Computed values

[r2SCAN+rVV10] BaSr2MgSe4 [Cmcm]: energy above hull = 49 meV/atom, cohesive energy = 4.46 eV/atom, density = 4.45 g/cm³
[HSE06] CsRb3K4Br8 [R-3m]: calculated band gap = 5.55 eV
[HSE06] Co3TiO8 [P63mc]: sizes of the largest moments within atomic spheres (Co) = 1.00 μB, sizes of the largest moments within atomic spheres (O) = 0.14 μB
[HSE06] C14H32Gd2O28 [P-1]: calculated band gap = 5.69 eV
[r2SCAN] SrLaSi3 [Cmcm]: interband ε2 (0.5 eV) = 63, interband ε2 (0.75 eV) = 38, interband ε2 (1 eV) = 32, interband ε2 (1.25 eV) = 24, interband ε2 (1.5 eV) = 17, interband ε2 (2 eV) = 10
[r2SCAN+U] Cs4Mn2PdF12 [I41/amd]: hole mass (in the ab plane) = 42 m_e
[r2SCAN+rVV10 shifted to the HSE06 gap] Pb2CdO2Br2 [C2/m]: refractive index at long wavelengths = 2.23, electronic permittivity = 4.95, refractive index at 589 nm = 2.32, birefringence at long wavelengths = 0.064, birefringence at 589 nm = 0.072, Abbe number = 17
[r2SCAN] Hf2Ta3Ir [P6_3/mmc]: absorption of a small sphere in water (400 to 700 nm) = 14 μm²/μm³, absorption of a small sphere in water (700 to 1350 nm) = 3.6 μm²/μm³
[r2SCAN] Ti3GaC [Cmmm]: field gradient Vzz (Ga) = 3.84 ×10²¹ V/m², field gradient's asymmetry (Ga) = 0.16, quadrupole coupling size (Ga) = 15.9 MHz, highest NQR line (Ga) = 7.98 MHz, field gradient Vzz (C) = -0.39 ×10²¹ V/m², field gradient's asymmetry (C) = 0.86
[r2SCAN] Zr3Zn2Al3 [Cmcm]: absorption of a small sphere in water (400 to 700 nm) = 16 μm²/μm³, absorption of a small sphere in water (700 to 1350 nm) = 5.4 μm²/μm³
[r2SCAN+rVV10] C8H12Cl2N6O4 [C2/c]: mean Bader charge (C) = 0.94 e, mean Bader charge (H) = 0.49 e, mean Bader charge (O) = -1.22 e, mean Bader charge (N) = -1.32 e, mean Bader charge (Cl) = -0.29 e
[r2SCAN+rVV10] GdAt2Cl [C2/m]: net moment = 0.00 μB per atom
[r2SCAN] Sc2FePt [P4/mmm]: interband ε2 (3 eV) = 9.2, interband ε2 (5 eV) = 10
[r2SCAN] Sc6GeAs3P2 [C2/m]: nearest neighbours (Sc–P) = 2.66 Å, nearest neighbours (Sc–As) = 2.69 Å, nearest neighbours (Sc–Ge) = 2.74 Å
[r2SCAN] LiBi(CO3)2 [R-3]: mean Bader basin volume (Li) = 3.1 Å³, mean Bader basin volume (Bi) = 17.5 Å³, mean Bader basin volume (C) = 3.1 Å³, mean Bader basin volume (O) = 13.8 Å³
[r2SCAN] Ti2Ni9Ga [P4/mmm]: interband ε2 (3 eV) = 18, interband ε2 (5 eV) = 7.2